Crystal, Case, Functional, Remark, Passivation reaction energy (negative if exothermic) exchanging atoms with grey As and Si (Fermi level at mid-gap of Si) [eV]
"As atom on the Si dangling-bond site, back-bonded to two Si and one O, near the HfSiO4/Si(001) interface", "interface 2 (lower Si(001) face in contact with HfSiO4), 0.6 Å into the Si", r2SCAN, one site in one model; not checked against measurements, -0.02